* In3AlSb4 (space group Cm), Cm order with 33% unlike pairs: DFT-r2SCAN formation energy -0.24 eV per atom
* cubic iron telluride (space group Fm-3m, #225): rSCAN (remark: not the ground state; doubtful: it includes the strain energy of another functional's geometry) relative energy E_rel (reference: P63/mmc structure) 244.5 meV per atom
* monoclinic Ni1 Pd1 Si2 (space group P2_1, #4), at 12 GPa: DFT-PBEsol a 4.409 Å, unit-cell edge length b 4.776 Å, lattice constant c 4.528 Å, volumetric mass density 7.715 g/cm^3, average nearest-neighbor distance 2.364 Å
* tetragonal Al1 C2 Ti1 (space group P4/mmm, #123): rev-vdW-DF2 density of states within about 0.2 eV of the Fermi energy 0.531 states/eV per atom, average electron speed at the Fermi level 4.264 10⁵ m/s, Voigt–Reuss–Hill shear modulus 110.4 GPa, Young's modulus (Voigt–Reuss–Hill average) 283.1 GPa, c11 380.8 GPa, c12 161.6 GPa
* AlB2N2P (space group Cm): r2SCAN+D3(BJ) a 12.96 Å, unit-cell edge length b 2.948 Å, lattice constant c 8.715 Å, volumetric mass density 2.650 g/cm^3, average nearest-neighbor distance 1.619 Å, interaxial angle β in the conventional cell 125.9 °
* Hf3 Se8 Zr1, two-dimensional structure, +3% uniaxial strain along a shortest lattice vector: DFT-PBEsol VBM depth below vacuum 5.57 eV
* D022 titanium trialuminide: DFT (LDA) (remark: without LO-TO splitting) highest optical phonon frequency at Γ 355 cm^-1
* Suzuki phase Li6MgF8: DFT-PBEsol a 8.162 Å, volumetric mass density 2.662 g/cm^3, average nearest-neighbor distance 1.994 Å, minimum first-shell coordination distance d_min of F 1.941 Å, maximum distance from F to its first-shell neighbors 2.043 Å
* cubic Fe1 Ru2 Si1 (space group Fm-3m, #225), on the lattice of Ru2GeSi: DFT-r2SCAN average electron speed at the Fermi level 4.089 10⁵ m/s, DOS spin polarization near E_F 69.54 %, largest on-site spin moment 3.218 μB; vs measured: unstrained Fe1 Ru2 Si1 (Heusler, L21/B2, Fm-3m): ordered moment 3.7 μB (for Fe, 4.2 K)
* monoclinic Hf1 Ir1 Si4 Ti2 (space group Pm, #6): DFT-r2SCAN a 4.986 Å, unit-cell edge length b 3.777 Å, lattice constant c 6.356 Å, volumetric mass density 8.032 g/cm^3, average nearest-neighbor distance 2.497 Å, interaxial angle β in the conventional cell 91.48 °
* orthorhombic Nb1 O8 Ta2 Ti1 (space group Imm2, #44): DFT-PBE (remark: doubtful) largest on-site spin moment 0.606 μB
* monoclinic Ge1 O8 Sn3 (space group C2/m, #12), -2.4% uniaxial strain along [010]: DFT-PBEsol average electron effective mass 0.20 m_e
* trigonal Se5 Te3 W4 (space group P3m1, #156), +0.75% biaxial strain in the (0001) plane: HSE06@PBE calculated band gap 0.59 eV
* S1 Se1 Ti1, two-dimensional structure, +2.4% biaxial strain in its plane: GFN1-xTB (tight binding) calculated E_g^dir 0.198 eV
* SnSi3 (space group P3m1): DFT-PBEsol lowest ω_opt(Γ) (< 0 if imaginary) 46.50 cm^-1
* tetragonal Co6 Fe1 Mn1 (space group P4/mmm, #123): SevenNet-0 (machine-learned potential) Voigt–Reuss–Hill shear modulus 55.75 GPa, Young's modulus (Voigt–Reuss–Hill average) 147.3 GPa